DFT results

The band of the C-H stretch of CH3 bonded to N (mixed with the antisymmetric C-H stretch of CH3 bonded to C; the higher in wavenumber of 2 such; 2 modes per cell) at the reacting site after the step N-H* + Hf(NEtMe)4 → N-Hf(NEtMe)3* + HNEtMe on α-cristobalite SiO2(101) with 4.9 NH2 per nm² (1.6 nm² cell) was studied in r2SCAN+rVV10 (remark: one of several forms of this termination; the product may have lower forms), where its bond length averaged over the stretching bonds equals 1.093 Å, its longitudinal Cartesian force constant between the bonded atoms equals 29.6 eV/Å² and its relative contribution of the named vibration to the band equals 65 %.

A C atom (bonded to 3 H and N; one of 8 alike) of intact adsorbed Zr(NMe2)4 on hydroxylated α-Al2O3(0001) slab carrying 15.3 bridging OH groups per square nanometer of surface (adsorbed at a surface density of 0.73 × 10¹⁴ per cm²) was studied in HSE06 ΔSCF on r2SCAN+rVV10 geometries (remark: not checked against measurements), where its change in C 1s binding energy from that of C bonded to 3 H and N in tetrakis(dimethylamino)zirconium vapour equals -1.15 eV.

Within ωB97M-V/C-PCM//B3LYP-D4, the aqueous GaF2(H2O)-OGa(OH)2(H2O) + F⁻ reaction (Ga–O cleavage, Ga2O3 cluster model) (3 additional explicit waters, etchant concentration 1 mol/L, via initial coordination of the entering group to the metal) (remark: this method missed its lab check; the metal has fewer neighbors than in many solids, so may react far more easily than its film; the metal may hold too few waters; ωB97M-V's barriers on metals are below measured ones; forms with a further bridge, which can be much lower, were left out) is found to have a maximum Gibbs energy rise from the reactants or any minimum to a later transition state at 25 °C of 36.4 kJ/mol and a log10(k_Eyring/s⁻¹) per bond at 25 °C with 1 mol/L etchant of 6.4.

Within r2SCAN+rVV10, Hf0.5Zr0.5O2:Ga (Pca2₁, 6.25% cation-site substitution, 1.56% of O sites vacant for charge balance) ((001) film, -2% biaxial strain, Hf15Zr15Ga2O63 SQS cell, single domain, axis 1 = long axis, axis 3 ∥ P (fluorite reference)) (remark: not checked against measurements) is found to have a stiffness coefficient C11 of 416 GPa, a stiffness coefficient C22 of 410 GPa, a stiffness coefficient C33 of 429 GPa, a stiffness coefficient C23 of 155 GPa, a stiffness coefficient C13 of 128 GPa and a stiffness coefficient C12 of 192 GPa.

Within rev-vdW-DF2, N2O adsorbed on the bare (0001) facet of Ru (non-dissociative adsorption, θ = 0.99 nm⁻²) (remark: the same calculation in r2SCAN+rVV10 missed its lab check; at best metastable, as a reacted form is lower in r2SCAN+rVV10) is found to have an adsorbate binding energy Eb (more negative = stronger binding) of -1.24 eV.

gaseous AlHBr2 (name: dibromohydridoaluminium) was studied in ωB97M-V//ωB97X-D3(BJ) (remark: not checked against measurements), where its AEA equals 1.01 eV and its anion vertical detachment energy equals 2.08 eV.

HCl* + * → Cl* + H* on Al/Rh-terminated RhAl(110), with * a surface site was studied in harmonic transition-state theory on rev-vdW-DF2 (remark: this method missed its lab check on barriers), where its log10 of the forward rate coefficient in s⁻¹ at 200 °C equals 12.1, its log10 of the forward rate coefficient in s⁻¹ at 300 °C equals 12.1, its log10 of the forward rate coefficient in s⁻¹ at 400 °C equals 12.1, its log10 of the site-normalized backward rate constant in s⁻¹ at unit coverages, 300 °C equals 0.3 and its log10 of the probability of reaction per surface impingement from the gas at 300 °C equals -0.1.

An O atom (bonded to 2 In and 1 Ga; 2.84 Å from the defect) at interstitial H (charge -1; as H on metal; nearest metals Ga at 1.6 Å, In at 2.5 Å, In at 2.7 Å, Ga at 3.2 Å and Ga at 3.3 Å) in amorphous In-Ga-Zn oxide (In:Ga:Zn = 3:2:1) was studied in DFT (r2SCAN) (remark: not checked against measurements; a learned potential made the glass; usually not the lowest form at this charge; includes a lasting rearrangement of the glass; without the cell's charged background, about 0.2 eV higher per unit of positive charge; with the core hole its sign may differ), where its ΔEB(O 1s, initial state) with respect to the pristine-film O average equals 0.06 eV and its O 1s binding energy shift in the initial-state approximation, relative to the same atom without the defect equals -0.16 eV.

Within PW6B95-D3(BJ)//ωB97X-D3(BJ), gaseous RuO(chd)(CO)2 (chd: 1,3-cyclohexadiene) (remark: a species has a lower, rearranged form) is found to have a singlet–triplet gap (ET − ES) of 36.1 kJ/mol.

magnesium replacing aluminum paired with oxygen replacing nitrogen at the 180-degree domain wall on (10-10) in wurtzite AlN ({10-10} inversion domain boundary, IDB* structure, charge state q = 0, defect at (0.333, 0.667, 0) and (0.333, 0.667, -0.5) in fractions of the nonpolar parent cell, defect coverage one per 93 Å²) was studied in LDA on r2SCAN+rVV10 geometries (remark: not checked against measurements), where its defect binding energy at the domain wall, where positive values favour binding equals -0.026 eV and its defect energy offset between the two domains, magnitude equals 0.487 eV.

Within r2SCAN+rVV10, the reaction As-Se + H2O → As-OH + H-Se of one molecule with one As-Se bond in As2Se3 glass (at one 2.4 Å bond picked as typical, with the attacked As bonded to 3 Se, and the leaving Se to 1 Se and 1 As at an angle of 97° to the bond, with the molecule beside it, before it reacts) (remark: a learned potential made the glass) is found to have a net Bader charge of the arsenic atom under attack of 0.50 e, a q_Bader(leaving Se) of -0.18 e, a Bader effective charge of the O atom originating from the molecule of -1.27 e and a Bader charge on the transferred H atom of 0.60 e.

the aqueous cleavage of the B-O bond of B(OH)2-OSi(OH)3 (a cluster model of borosilicate glass) by water (helped by F⁻) (associative pathway, 3 additional explicit waters, etchant concentration 1 mol/L) was studied in LC-ωPBE-D3(BJ)/SMD//B3LYP-D4 (remark: this method missed its lab check), where its reactant-complex free energy at 25 °C, referenced to the free reactants equals 7.6 kJ/mol, its relative Gibbs energy of TS1 (B-O formation, 25 °C, separated reactants taken as zero) equals 32.1 kJ/mol, its Gibbs free energy of the first intermediate (adduct) relative to the separated reactants at 25 °C equals 23.7 kJ/mol, its G(TS2) − G(separated reactants) for H transfer at 25 °C equals 29.6 kJ/mol, its ΔG of the second intermediate vs. separated reactants (adduct, 25 °C) equals 21.3 kJ/mol and its Gibbs free energy of TS3 (B-O bond cleavage and H transfer) relative to the separated reactants at 25 °C equals 45.6 kJ/mol.

Within r2SCAN on HSE06 geometries, substitutional Pd in elemental silicon (charge +1, spin 1/2, about C3v symmetry, nucleus: Pd with 4 Si at 2.38 to 2.40 Å, part of the defect, 2.4 Å from the atom with the most spin) is found to have an integrated spin magnetization in the atom's Voronoi volume of 0.176 electrons.

a single Ir adatom at an A-type step on Ir(111) with Ag in every other edge site was studied in transition-state theory on RPBE with r2SCAN+rVV10's prefactor (remark: the same calculation in r2SCAN+rVV10 missed its lab check on barriers; the adatom is metastable, as it's lower once it enters or rearranges the surface; the added element's arrangement is assumed), where its per-path rate constant for hopping along the foot of the step at 25 °C equals 4.9e-08 s⁻¹, its per-path rate constant for hopping along the foot of the step at 100 °C equals 0.00047 s⁻¹, its per-path rate constant for hopping along the foot of the step at 250 °C equals 17 s⁻¹ and its per-path rate constant for hopping along the foot of the step at 400 °C equals 5500 s⁻¹.

S in place of one Mo atom 2.3 Å below the stepped Mo(321) surface was studied in rev-vdW-DF2, where its perpendicular height of sulfur measured from the outermost atoms of the clean surface equals -2.85 Å, its shift of S from its lattice site equals 0.61 Å, its nearest S–Mo separation equals 2.29 Å, its QTAIM charge of S equals -0.97 e and its greatest distance moved by a host atom equals 0.70 Å.

Within r2SCAN on r2SCAN+rVV10 geometries, the reaction Si-N + H2 → Si-H + H-N of one molecule with one Si-N bond in amorphous SiBCN containing 8 atomic percent hydrogen (modeled as Si28B24N54C8H10) (at one 1.97 Å bond chosen for a low-lying TS, where the attacked Si has 4 N neighbors and the leaving N has 1 B and 3 Si, at 82°, 106° and 126° to the bond) (remark: the same calculation in r2SCAN+rVV10 missed its lab check on reaction energies; the glass is a bond-switching model; this glass's gap and easiest reactions may be those of defects) is found to have an energy change on reaction, starting from the free gas and the gas-free glass (negative when favoured) of 0.02 eV.

Within HSE06 on r2SCAN geometries, an O atom (bonded to 1 Ga and 2 Zn; 2.86 Å from the defect) at an O vacancy holding one H (charge +1; as H on metal; the missing O was bonded to 1 Ga and 2 Zn; nearest metals Ga at 1.9 Å, Zn at 2.0 Å, Zn at 2.6 Å, Zn at 2.8 Å and Zn at 2.9 Å) in gallium zinc oxide (amorphous, 1 Ga per 5 Zn) (remark: such values missed their lab check; a learned potential made the glass; includes a lasting rearrangement of the glass) is found to have a ¹⁷O C_Q of 3.83 MHz.

Cu at the Ir(111)/TaN(0001) coincidence interface with Ta-terminated WC-type TaN (substitution at the most compressed Ir site, coverage one solute per 1.02 nm², 16 and 13 surface cells matched, relative rotation 13.9°, TaN strained 2.7% and 2.7%) was studied in DFT (r2SCAN) (remark: not checked against measurements; an idealized interface, with no sites tried inside the TaN), where its solute binding energy relative to a substitutional site in bulk Ir, negative if bound equals -0.27 eV.

Within DFT (r2SCAN), Si substituting for Co at the coincidence interface of B20 CoSi(001) with Ta-terminated WC-type TaN(0001) (lowest-energy position, area per antisite 1.54 nm², commensurate at 8:21 surface cells, twist angle of 0°, in-plane strains of -0.5% and -1.5% in TaN) (remark: an idealized interface, with no sites tried inside the TaN; the host has moments that may be an artifact; the interface was relaxed in a higher electronic state) is found to have a nearest-neighbour Si-Si distance of the antisite atom of 2.27 Å, a minimum Si-Co distance from the antisite atom of 2.32 Å, a minimum Si-Ta distance from the antisite atom of 2.50 Å, an AIM charge of the Si antisite of -0.22 e and a Voronoi volume at the Si antisite site of 12.3 Å^3.

a shorted PbTiO3 FeCAP (P4mm phase, (001) orientation) with SrO-terminated SrRuO3(001) on both sides (17 cation planes thick, ending in TiO2, cubic perovskite SrRuO3 strained to fit the film, abrupt single-domain model, with Zr in place of all the outermost cations at its top interface, polarized away from the top interface) was studied in PBEsol on r2SCAN+rVV10 geometries (remark: the same calculation in HSE06 missed its lab check; sensitive to spin; carriers spilled into the film in r2SCAN+rVV10, so barriers and fields reflect a pinned band edge, not the interface), where its n-type SBH (polarization away from the interface) equals 0.73 eV, its Schottky barrier for electrons ΦBn (P toward the contact) equals -0.33 eV, its φBp at the interface where P points from the electrode into the film equals 0.90 eV and its Φp (P pointing toward the interface) equals 1.96 eV.

the H2SO4-facilitated splitting of the Si–N linkage of Si(OH)3-NH2 (a molecular model of silicon nitride) by water in aqueous media (3 additional explicit water molecules, 1 M preassociated etchant, associative pathway) was studied in ωB97M-V/SMD//B3LYP-D4 (remark: this method missed its lab check), where its Gibbs free energy change from the separated reactants to the product complex at 25 °C equals -81.6 kJ/mol.

The reaction LaCl* + F* + HCl(g) → LaCl2* + HF(g) at a top La atom (originally bonded to 9 F) on (0001)-oriented LaF3 surface (1.33 nm² slab cell) was studied in r2SCAN+rVV10 (remark: not checked against measurements), where its reaction energy for uptake of the ligand equals -0.13 eV.

Within DFT (r2SCAN), ZrO2:Er (Pca2₁, 6.25% cation-site substitution, 1.56% of O sites vacant for charge balance) (zero pressure, single Zr30Er2O63 SQS realization, lowest switching path found with all atoms free to move independently, 32 f.u.) (remark: not checked against measurements) is found to have a ferroelectric switching barrier of 27.5 meV per formula unit.

Within r2SCAN+rVV10, the etch step *OH + *OH → *O + H2O(g) (H2O forming from OH and a neighbouring OH; once the site has reacted with 2 HF) on pristine amorphous HfO2 surface (1.19 nm² slab cell) (remark: one patch of a glass that a learned potential made) is found to have a Bader charge of the reacting H atom in the activated complex of 0.65 e.

gaseous In(CF3)⁻ (doublet, anion of: (trifluoromethyl)indium) was studied in ωB97X-D3(BJ), where its r(In-C) equals 2.398 Å.

Within B3LYP-D4/C-PCM, the second transition state in the aqueous cleavage of the Si-N bond of SiF-NH at a corner of the cage Si4(NH)6, whose other corners bear H (a cluster model of silicon nitride) by F⁻ (3 further explicit waters, etchant at 1 mol/L, associative path; at this point: H transfer) is found to have a distance between the central Si and the leaving N of 1.945 Å and an imaginary frequency magnitude of 786 cm-1.

Within HSE06 on r2SCAN geometries, an O atom (bonded to 1 In and 3 Zn; 2.93 Å from the defect) at an O vacancy holding one H (charge +1; as H on metal; the missing O was bonded to 4 Zn; nearest metals Zn at 2.1 Å, Zn at 2.3 Å, Zn at 2.4 Å, Zn at 2.6 Å and Zn at 3.3 Å) in amorphous phase of In-Ga-Zn-O with 1:1:4 cation stoichiometry (remark: such values missed their lab check; a learned potential made the glass; includes a lasting rearrangement of the glass; the sign means little, as η is near 1) is found to have a ¹⁷O C_Q of -1.56 MHz.

HF attack on Si(CH2SiH3)(OH)2-CH2SiH3 (a cluster representing SiC or SiCO) in water leading to Si–C cleavage (microsolvated by 3 additional H2O, c(etchant) = 1 mol/L, dissociative path) was studied in ωB97M-V/SMD//B3LYP-D4 (remark: this method missed its lab check), where its electronic energy of the reactant complex relative to the isolated reactants equals -33.0 kJ/mol, its electronic energy of the first transition state relative to the separated reactants (Si-C breaks and H transfer) equals 106.6 kJ/mol, its electronic energy of the first intermediate relative to the separated reactants (with the bond broken and nothing in its place) equals 60.9 kJ/mol, its ΔE_elec of transition state TS2 (2-fold H transfer) vs. separated reactants equals 89.6 kJ/mol, its electronic energy of the second intermediate relative to the separated reactants (with the bond broken and nothing in its place) equals 76.5 kJ/mol and its ΔEel(separated reactants → product complex) equals -141.6 kJ/mol.

Within r2SCAN with semicore states, an O atom (bonded to 3 In and 1 Zn at 1.91 to 2.17 Å) in amorphous phase of In-Ga-Zn-O with 5:1:3 cation stoichiometry (melt-quench model no. 1, without defects) (remark: such values missed their lab check; a learned potential made the glass) is found to have a ¹⁷O C_Q of -2.38 MHz.

The removal of one surface atom as Ni(g) on H-covered Ni(111) at a coverage of 28.9 H atoms/nm², starting from the clean surface (0.62 nm² slab cell) was studied in RPBE//r2SCAN+rVV10 (remark: not checked against measurements; an upper bound; its electronic state is in doubt), where its minimum removal energy over the sites sampled, any ligands coming from the surface equals 4.80 eV.

Within binary-encounter-Bethe (BEB) theory on Hartree-Fock orbitals with an ωB97M-V threshold, gaseous AlH(OMe) (name: hydrido(methoxo)aluminium) (remark: not checked against measurements) is found to have a maximum total EI cross section of 7.89 Å² and an electron energy at the peak of the ionisation cross section of 69 eV.

Within HSE06 on r2SCAN+rVV10 geometries, vacancy-compensated Mg-doped ZrO2 in the antipolar Pbca structure, 3.12% Mg on cation sites, 1.56% V_O on O sites (film constrained in plane to the (111) net of the polar phase, biaxially strained by -3%, own lowest-energy orientation, alloy modeled by one Zr31MgO63 SQS) (remark: not checked against measurements) is found to have an energy of the highest filled state with respect to the polar Pca2_1 film's, with the anions as the alignment reference of -0.08 eV and a conduction band edge relative to that of the polar Pca21 film, with levels aligned at the anions of 0.03 eV.